Calculated properties

Ta6WSi (Pm-3) / GGA-PBEsol (remark: without LO-TO splitting) / highest Γ-point phonon frequency: 244 cm⁻¹
Cu3P2 (P42/nmc) / MACE-MPA-0 (machine-learned potential) (remark: without LO-TO splitting) / highest Γ-point phonon frequency: 336 cm⁻¹
C8H6I4 (P-1) / rVV10 (remark: without LO-TO splitting) / highest Γ-point phonon frequency: 3094 cm⁻¹
LiTi2C (R-3m) / PET-OMat-S (machine-learned potential) (remark: without LO-TO splitting) / highest Γ-point phonon frequency: 652 cm⁻¹
C14H10N2 (P21/c) / HSE06+D3(BJ) (remark: without LO-TO splitting) / highest Γ-point phonon frequency: 3620 cm⁻¹
TaTiVMo5 (I4mm) / PET-OMat-S (machine-learned potential) (remark: without LO-TO splitting) / highest Γ-point phonon frequency: 295 cm⁻¹
Cr2FeNi3 (P4/mmm) / GGA-PBEsol (remark: without LO-TO splitting) / highest Γ-point phonon frequency: 303 cm⁻¹
Hf3Ti2In3 (Immm) / PET-MAD-S 1.6 (machine-learned potential) (remark: without LO-TO splitting) / highest Γ-point phonon frequency: 225 cm⁻¹
FeGa (Pm-3m) / GAM (remark: without LO-TO splitting) / highest Γ-point phonon frequency: 266 cm⁻¹
Fe5Ni7 (Cmmm) / MACE-MPA-0 (machine-learned potential) (remark: without LO-TO splitting) / highest Γ-point phonon frequency: 244 cm⁻¹
PbCd2SSe2 (Cm) / PET-OMat-S+D3(BJ) (machine-learned potential) (remark: without LO-TO splitting) / highest Γ-point phonon frequency: 272 cm⁻¹
Ta3Co4Ag (P3m1) / PET-OMat-S (machine-learned potential) (remark: without LO-TO splitting) / highest Γ-point phonon frequency: 245 cm⁻¹